1. cubic V2SiO7 in Pa-3, H_i: r2SCAN binding energy Eb of one inserted H atom -0.09 eV, excess volume of the cell with one added H atom over the pristine cell 0.4 Å³, net cell magnetic moment change ΔM for one added H atom 1 Bohr magnetons
2. orthorhombic Fe2CoSn3 in Cmmm, H_i: r2SCAN binding energy Eb of one inserted H atom 0.09 eV, excess volume of the cell with one added H atom over the pristine cell 0.0 Å³, net cell magnetic moment change ΔM for one added H atom -0.43 Bohr magnetons, decrease in total magnetic moment on adding one H atom 0.43 Bohr magnetons
3. orthorhombic ordered InAs0.75P0.25 in Pmm2, H_i: r2SCAN+rVV10 (remark: may include the filling of a band) binding energy Eb of one inserted H atom -1.62 eV
4. Ta3Ge in I-4, interstitial H: r2SCAN binding energy Eb of one inserted H atom 0.52 eV, excess volume of the cell with one added H atom over the pristine cell 1.4 Å³, net cell magnetic moment change ΔM for one added H atom 0.00 Bohr magnetons
5. orthorhombic HfVSi in Pnma, H_i: r2SCAN (remark: in a cell of 24 atoms) binding energy Eb of one inserted H atom 0.57 eV, excess volume of the cell with one added H atom over the pristine cell 0.8 Å³
6. cubic NbTcBe4 in F-43m, H_i: r2SCAN binding energy Eb of one inserted H atom -0.57 eV, excess volume of the cell with one added H atom over the pristine cell 2.6 Å³, net cell magnetic moment change ΔM for one added H atom 0.00 Bohr magnetons
7. WC-type NbN, H_i: r2SCAN binding energy Eb of one inserted H atom -0.75 eV, excess volume of the cell with one added H atom over the pristine cell 2.5 Å³, net cell magnetic moment change ΔM for one added H atom 0.00 Bohr magnetons
8. monoclinic ScNi3As2 in C2/m, H_i: r2SCAN binding energy Eb of one inserted H atom 0.15 eV, excess volume of the cell with one added H atom over the pristine cell 2.0 Å³, net cell magnetic moment change ΔM for one added H atom 0.00 Bohr magnetons